DFT results

Within LDA, Zn2In4Se5S3 (space group Pm) (remark: doubtful: it includes the strain energy of another functional's geometry) is found to have an energy of mixing ΔE_mix (reference states: ZnIn₂S₄ and ZnIn₂Se₄, both in space group R3m) of 0.144 meV atom⁻¹.
Within LDA, Zn₂In₄Se₇S (space group Pm) (remark: doubtful: it includes the strain energy of another functional's geometry) is found to have an energy of mixing ΔE_mix (reference states: ZnIn₂S₄ and ZnIn₂Se₄, both in space group R3m) of 0.502 meV atom⁻¹.
Within r2SCAN+D3(BJ), Zn2In4SeS7 (space group Pm) (remark: doubtful: it includes the strain energy of another functional's geometry) is found to have an energy of mixing ΔE_mix (reference states: ZnIn₂S₄ and ZnIn₂Se₄, both in space group R3m) of -1.347 meV atom⁻¹.